- Si vacancy near the SiO2/Si0.75Ge0.25(110) interface (Si0.75Ge0.25 strained to Si), at a depth of 0.8 Å in the Si0.75Ge0.25 from interface 2, with 1 O + 3 Si as nearest neighbors: TASK (remark: one site in one model; includes a wider rearrangement of the stack; its rebonding leaves an atom further out short of a bond; not converged with the cell's size; the same calculation in HSE06 missed its lab check) spacing of the (q/q−1) and (q+1/q) charge transition levels, U_eff = ε(q/q−1) − ε(q+1/q), at q = +1 -0.90 eV, spacing of the (q/q−1) and (q+1/q) charge transition levels, U_eff = ε(q/q−1) − ε(q+1/q), at q = 0 2.26 eV
- O-vacancy defect near the SiO2/Si0.5Ge0.5(001) interface, Si0.5Ge0.5 strain-free, 0.1 Å into the Si0.5Ge0.5 from interface 1, total charge 0, reaction: Si-Si + H2 → Si-H + H-Si: HISS (remark: one path at one site in one model; the reactants have a lower arrangement; not checked against measurements) initial-state energy relative to the isolated neutral site and gas-phase H2 0.75 eV
- cubic InAs (indium(III) arsenide) in F-43m, isobaric, 8 GPa hydrostatic pressure: PBEsol a-axis lattice constant 5.867 Å; vs measured: InAs (zincblende, F-43m) at ambient pressure: a = 6.058 Å (300 K)
- tetragonal TaAl3 (tantalum trialuminide) in I4/mmm, TiAl3-type (D022) structure, pulled in tension along [001] under a constant hydrostatic pressure of 4 GPa, other stresses allowed to relax, with stress and strain zeroed at the pressurized state: r2SCAN volume change at 15% tensile strain 11.6 %
- (Al, Ta) co-doped monoclinic HfO2 (P21/c) with 6.25% Al and 6.25% Ta on the cation sites, film constrained in plane to the (001) net of the polar phase, biaxially strained by -2%, own lowest-energy orientation, alloy modeled by one Hf28Al2Ta2O64 SQS: PBEsol (remark: not checked against measurements) energy relative to the polar orthorhombic Pca2_1 film -54.8 meV per formula unit
- interstitial B at the coincidence interface of C54 TiSi2(001) with N-terminated wurtzite AlN(000-1), one solute per 0.79 nm² of interface, 4:9 surface-cell match, rotation angle 0.1°, AlN under 2.5% and 1.9% in-plane strain, a shortest, c longest: PBEsol (remark: the same calculation in r2SCAN missed its lab check; an idealized interface, with no sites tried inside the AlN; the fracture surfaces are metastable; the conductor would break within itself first; includes a transfer of charge that parted faces wouldn't have) Rice-Wang ΔW_sep per solute, solute retained on the cleaved AlN surface (< 0 embrittling) -2.58 eV
- TaF5/m-ZrO2(-111) (clean surface), molecularly adsorbed at 0.75 per nm²: r2SCAN+rVV10 shortest bond from adsorbate F to surface Zr 2.19 Å, shortest bond from adsorbate Ta to surface O 1.90 Å, largest change in d(Ta–F) from the free to the adsorbed molecule 0.220 Å
- hydroxylated monoclinic HfO2 (-111) facet with 2.3 terminal OH and 2.3 μ-OH groups per nm², I atom (bonded to Si; one of 2 alike) of intact adsorbed SiI4, adsorption density 0.76 nm⁻²: PBEsol ΔSCF on r2SCAN+rVV10 geometries (remark: not checked against measurements; partly dissociated, with a bond stretched by over 18%; at best metastable, as a reacted form is lower) I 3d5/2 binding energy shift relative to I bonded to Si in gas-phase SiI4 -1.62 eV
- a-InGaO (In:Ga = 1:1), O atom (bonded to 1 In and 2 Ga; 2.89 Å from the defect) at interstitial H (charge -1; as a hydroxyl; nearest metals Ga at 2.4 Å, Ga at 2.6 Å, Ga at 2.6 Å, In at 2.7 Å and In at 3.4 Å): LAK on r2SCAN geometries (remark: such values missed their lab check; a learned potential made the glass; metals trap two of the electrons, and in HSE06 such forms are almost never as stable as charge +1; the sign means little, as η is near 1) ¹⁷O quadrupole coupling C_Q (eQV_zz/h) 2.83 MHz
- GaN in the NaCl (B1) structure containing 16.7% calcium and 16.7% tin on the metal sites, stress-free, Ga32Ca8Sn8N48 SQS supercell, one configuration: r2SCAN+rVV10 effective number of nearest neighbors of Ga 4.1, mean bond distance of Ga to its bonded neighbours 2.019 Å, effective number of nearest neighbors of Sn 5.6, mean bond distance of Sn to its bonded neighbours 2.193 Å, effective number of nearest neighbors of Ca 5.6, mean bond distance of Ca to its bonded neighbours 2.412 Å
- inward diffusion of Cl at the Si-terminated (10-11) facet of the hexagonal phase of MoSi2, Cl areal density 1.4 nm⁻², initial state: most stable surface site, final state: most stable subsurface site no deeper than 2.15 Å: BEEF-vdW on rescaled rev-vdW-DF2 geometries (remark: not checked against measurements; a lower route may have been missed; the saddle leads to a state with a displaced host atom) Ea (overall, without ZPE) 8.07 eV
- hexagonal NbSi2 (niobium disilicide) in P6222, diffusion of interstitial chromium: optB86b-vdW on r2SCAN geometries (remark: not checked against measurements) energy barrier for migration parallel to [001] 1.64 eV, 3D migration barrier 1.84 eV, highest saddle-point energy along the Cr diffusion path relative to bulk Cr 4.27 eV